cubic PtBiTe (100) surface in P2₁3
functional: r²SCAN
remark: on (100), O next to Bi, H to Pt
dissociation barrier of adsorbed H₂O (r2SCAN): 1.17 eV
E_a(H₂O(g) dissociative adsorption, r2SCAN): 0.94 eV
r²SCAN co-adsorption energy of adjacent H₂O fragments: 0.66 eV
energy of the H₂O dissociation transition state with the r2SCAN functional: 0.937 eV

BaMg11Zn12Se24 in Pm
functional: HSEsol
magnetization M: 0.00 Bohr magnetons per atom

tetragonal Ga₂Fe₅Ge in I4/mmm
functional: r²SCAN
theoretical density: 8.11 g/cm³
formation energy ΔE_cp relative to the most competing phases: 48 meV per atom
atomisation energy per atom: 4.17 eV atom⁻¹
N(E_F): 0.52 per eV per atom

rhombohedral ordered MgSe₀.₂S₀.₈ in R3̄m
functional: HSE
enthalpy of formation: -1.54 eV atom⁻¹

rhombohedral CuZr₁₂C₈ in R3̄m
functional: r²SCAN
enthalpy of formation: -0.76 eV atom⁻¹

hexagonal CdCaGe in P6̄2m
functional: r²SCAN
theoretical density: 5.43 g/cm³
formation energy ΔE_cp relative to the most competing phases: -62 meV per atom
atomisation energy per atom: 2.92 eV atom⁻¹
N(E_F): 0.04 per eV per atom

hexagonal Sc₄AsTe₃ in P6₃/mmc
functional: r²SCAN+rVV10
compression modulus: 76 GPa

rhombohedral GeAs₂Te₄ (0001) surface in R3̄m
functional: r²SCAN+rVV10
IP: 4.89 eV

orthorhombic CaBa₄LiSi₈B₄O₂₈ in Fmm2
functional: GGA-PBEsol
V/N: 13.3 Å³ per atom

monoclinic Al₁₅Fe₉O₃₂ in C2/m
functional: r²SCAN
remark: the magnetic order is undecided
magnetization M: 0.00 Bohr magnetons per atom

rhombohedral GdK₃I₃Cl₃ in R3
functional: r²SCAN+U, at the ground state's structure
estimated energy of the trivalent cerium 5d state below the bottom of the conduction band: 0.87 eV

tetragonal Bi₄Sc₅Te (310) surface in I4/m
functional: r²SCAN+rVV10
surface energy γ: 0.62 J/m^2

hexagonal Rh₆BaB₄ in P6/mmm
functional: r²SCAN
theoretical density: 8.38 g/cm³
formation energy ΔE_cp relative to the most competing phases: 56 meV per atom
atomisation energy per atom: 5.83 eV atom⁻¹
N(E_F): 0.26 per eV per atom

monoclinic WV₄Ti (110) surface in C2/m
functional: r²SCAN
E_vac − E_F: 3.85 eV

tetragonal Ru₄MnHf₃ in P4/mmm
functional: r²SCAN
compression modulus: 201 GPa

orthorhombic FeRe₂Si (112) surface in Imm2
functional: r²SCAN
remark: on the second side of (112), N next to Fe and Re, H to Fe
E_a(NH₃(g) dissociative adsorption, r2SCAN): 0.11 eV
dissociation barrier of adsorbed NH₃ (r2SCAN): 1.14 eV
energy of the NH₃ dissociation transition state with the r2SCAN functional: 0.11 eV

tetragonal WCe₂C₂ in P4₂/mnm
functional: r²SCAN
enthalpy of formation: -0.35 eV atom⁻¹

monoclinic InZnAgTe₃ in Cm
functional: G0W0 with spin-orbit coupling
calculated electronic band gap: 0.99 eV

monoclinic InHg₂AgSe₄ in Cm
functional: HSE
calculated lowest direct bandgap: 0.20 eV
calculated E_g (with SOC): 0.18 eV

orthorhombic Ir₂Rh (013) surface in Immm
functional: r²SCAN
E_vac − E_F: 5.41 eV

tetragonal Ga₂ZnZr in P4/mmm
functional: r²SCAN
magnetization M: 0.00 Bohr magnetons per atom

orthorhombic Sn₃Cu₂Pr₂ in Cmcm, face: (0 1 1)
functional: a learned potential, on slabs that it relaxed and DFT didn't
average surface energy of the equilibrium crystal shape from slabs relaxed with a machine-learned potential rather than DFT: 1.14 J/m^2
area fraction of the dominant facet family in the Wulff shape (MLIP-relaxed slabs, no DFT relaxation): 30 %
Wulff shape flatness (MLIP-relaxed slabs, no DFT relaxation): 1.061
Wulff shape elongation (MLIP-relaxed slabs, no DFT relaxation): 1.12
Wulff shape sphericity (MLIP-relaxed slabs, no DFT relaxation): 0.95
relative area of the {011} form in the equilibrium morphology (slabs optimised with a machine-learning force field, not by DFT): 8 %

Y2RhGa3 in Cm, (31-2) surface
functional: r²SCAN+rVV10
surface energy γ: 1.42 J/m^2

tetragonal MoU₂ in I4/mmm
functional: r²SCAN+rVV10
elongation of the Wulff polyhedron: 1.02
particle flatness (Wulff model): 1
mean surface energy of the equilibrium morphology: 2.19 J/m^2
E_form (5 nm NP): 0.417 eV atom⁻¹
sphericity of the Wulff shape: 0.97
contribution of {001} to the surface area of the equilibrium crystal shape (ECS): 6 %

cadmoindite (In₂CdS₄)
functional: DD-RSH-CAM with spin-orbit coupling
calculated electronic band gap: 2.59 eV
experiment: band gap = 2.3 eV (spinel)

rhombohedral SrZrB₂O₆ in R3̄
functional: r²SCAN+rVV10
V/N: 12.1 Å³ per atom

orthorhombic HfY₂O₅ in Cmcm
functional: r²SCAN
shear elastic modulus: 51 GPa
elastic modulus: 139 GPa

tetragonal ZnLa₂O₄ in P4₂/ncm
functional: HSE
calculated lowest direct bandgap: 3.10 eV

tetragonal Cd₂SrGe₂ in I4/mmm
functional: r²SCAN
shear elastic modulus: 16 GPa
elastic modulus: 43 GPa

orthorhombic AlZr₄C₂ (130) surface in Cmcm
functional: GGA-PBEsol
E_vac − E_F: 3.82 eV

Cu3Ni4HfV16O48 in C2
functional: HSE
remark: the magnetic order is undecided
magnetization M: 0.12 Bohr magnetons per atom

tetragonal TaYGeH in P4/nmm
functional: r²SCAN+rVV10
theoretical density: 8.95 g/cm³
atomisation energy per atom: 5.53 eV atom⁻¹
N(E_F): 0.174 per eV per atom